Simulation summary

rev-vdW-DF2 run on PH2 on Si-terminated tetragonal MoSi2(112) finished: shortest P–Si bond length between adsorbate and surface = 2.29 Å, P–H bond distance in the adsorbate = 1.43 Å